Calculated properties

| Crystal | Symmetry | Case | Theory | Result |
|---|---|---|---|---|
| CuFeSb | - | slab cut parallel to the (100) plane, roughly 8 Å in thickness, outermost Cu sites occupied by Mn | PBEsol | average nearest-neighbor distance 2.465 angstrom; thickness d from the bottommost to the topmost atom 6.226 angstrom; dNN between a substituted site and the rest of the film 2.534 angstrom |
| TiW2 | I4/mmm | (110) surface, 11.1 Å film | r2SCAN | average nearest-neighbor distance 2.657 angstrom; slab thickness between the outermost nuclei 8.787 angstrom; min. internuclear distance 2.599 angstrom |
| half-Heusler NiMnSb | - | (110) surface plane, 8.2 Å thick film | PBEsol | average nearest-neighbor distance 2.460 angstrom; slab thickness between the outermost nuclei 6.378 angstrom; min. internuclear distance 2.368 angstrom |
| ordered LaP0.5As0.5 | P4/mmm | (110) surface plane, 6.0 Å thick film | r2SCAN | average nearest-neighbor distance 2.933 angstrom; slab thickness between the outermost nuclei 3.049 angstrom; min. internuclear distance 2.872 angstrom |
| ZrNi2Sn | Fm-3m | (110) surface plane, 11.0 Å thick film | r2SCAN | average nearest-neighbor distance 2.638 angstrom; slab thickness between the outermost nuclei 9.090 angstrom; min. internuclear distance 2.583 angstrom |
| Sc6IrAg5 | Cmmm | (010) surface, 7.1 Å film | r2SCAN | average nearest-neighbor distance 2.806 angstrom; slab thickness between the outermost nuclei 4.766 angstrom; min. internuclear distance 2.768 angstrom |
| ordered Sr0.8Ca0.2O | I4/m | (110) surface plane, 22.6 Å thick film | HSE06 | average nearest-neighbor distance 2.450 angstrom; slab thickness between the outermost nuclei 21.40 angstrom; min. internuclear distance 2.293 angstrom |
| La5CS4 | I4/m | (110) surface plane, 19.3 Å thick film | r2SCAN | average nearest-neighbor distance 2.775 angstrom; slab thickness between the outermost nuclei 18.15 angstrom; min. internuclear distance 2.424 angstrom |
| VPd2Zn | P4/mmm | (110) surface plane, 3.9 Å thick film | r2SCAN | average nearest-neighbor distance 2.538 angstrom; slab thickness between the outermost nuclei 2.030 angstrom; min. internuclear distance 2.415 angstrom |
| NbPtGe | P2_1/m | (010) surface plane, 3.9 Å thick film | r2SCAN | average nearest-neighbor distance 2.533 angstrom; slab thickness between the outermost nuclei 2.720 angstrom; min. internuclear distance 2.470 angstrom |
| CaCu4Zn4 | I4/m | (101) surface, 3.8 Å film | r2SCAN | average nearest-neighbor distance 2.468 angstrom; slab thickness between the outermost nuclei 2.468 angstrom; min. internuclear distance 2.368 angstrom |
| Sr2Ir | Fm-3m | (110) surface plane, 12.6 Å thick film | r2SCAN | average nearest-neighbor distance 3.050 angstrom; slab thickness between the outermost nuclei 10.28 angstrom; min. internuclear distance 2.964 angstrom |
| NaPrTiO4 | P4/nmm | (100) surface, 3.7 Å film | PBEsol | average nearest-neighbor distance 1.994 angstrom; slab thickness between the outermost nuclei 4.150 angstrom; min. internuclear distance 1.728 angstrom |
| SrRuSi3 | I4mm | (100) surface plane, 6.3 Å thick film | r2SCAN | average nearest-neighbor distance 2.542 angstrom; slab thickness between the outermost nuclei 4.440 angstrom; min. internuclear distance 2.304 angstrom |
| MgYRh4Sb2 | R-3m | (11-20) surface, 6.7 Å film | r2SCAN | average nearest-neighbor distance 2.654 angstrom; slab thickness between the outermost nuclei 4.786 angstrom; min. internuclear distance 2.565 angstrom |
| ordered Mg0.5Zn0.5O | - | slab cut parallel to the (001) plane, parent-cubic {110} orientation, thickness of about 12 Å, with replacement of the outermost zinc by copper | PBEsol | average nearest-neighbor distance 2.054 angstrom; thickness d from the bottommost to the topmost atom 10.26 angstrom; dNN between a substituted site and the rest of the film 2.031 angstrom |
| ordered Cd0.25Zn0.75S | Pmn2_1 | (100) surface plane, 9.6 Å thick film | r2SCAN | average nearest-neighbor distance 2.319 angstrom; slab thickness between the outermost nuclei 8.303 angstrom; min. internuclear distance 2.249 angstrom |
| BaZrIr | P4/nmm | (100) surface plane, 9.3 Å thick film | r2SCAN | average nearest-neighbor distance 2.774 angstrom; slab thickness between the outermost nuclei 7.304 angstrom; min. internuclear distance 2.514 angstrom |
| Sc3RhCu2 | - | (10-10) film, about 8 Å thick ({211} on the underlying cubic axes), with Au for the outermost Cu | PBEsol | average nearest-neighbor distance 2.651 angstrom; thickness d from the bottommost to the topmost atom 6.550 angstrom; dNN between a substituted site and the rest of the film 2.720 angstrom |
| LaZn2GaAl | - | slab cut parallel to the (100) plane, thickness ≈ 10 Å, indexed as {100} in the underlying tetragonal cell, In substituted for the outermost Al | PBEsol | average nearest-neighbor distance 2.664 angstrom; thickness d from the bottommost to the topmost atom 9.160 angstrom; dNN between a substituted site and the rest of the film 2.738 angstrom |
| Ti3Ta2Ru4Co | P4mm | (110) surface plane, 8.6 Å thick film | r2SCAN | average nearest-neighbor distance 2.558 angstrom; slab thickness between the outermost nuclei 6.839 angstrom; min. internuclear distance 2.307 angstrom |
| PrMnGe | P4/nmm | (100) surface plane, 4.0 Å thick film | PBEsol | average nearest-neighbor distance 2.613 angstrom; slab thickness between the outermost nuclei 2.207 angstrom; min. internuclear distance 2.442 angstrom |
| MnFe2Ni3 | P4/nmm | (100) surface, 7.0 Å film | PBEsol | average nearest-neighbor distance 2.444 angstrom; slab thickness between the outermost nuclei 5.756 angstrom; min. internuclear distance 2.409 angstrom |
| AgSnBi | R-3m | (11-20) surface plane, 9.0 Å thick film | r2SCAN | average nearest-neighbor distance 2.836 angstrom; slab thickness between the outermost nuclei 7.143 angstrom; min. internuclear distance 2.695 angstrom |